Computed values

According to G0W0 from r2SCAN, BiKMg [P4/nmm] (start: r²SCAN, carriers: electrons) has an electron mass by G0W0, in the lightest direction of 0.08 mₑ, an electron mass by G0W0, in the heaviest direction of 0.10 mₑ, an assured density-of-states mass of the electrons by G0W0 of 0.08 mₑ, a complexity factor of the electrons by G0W0 of 0.9 and an assured complexity factor of the electrons by G0W0 of 0.9.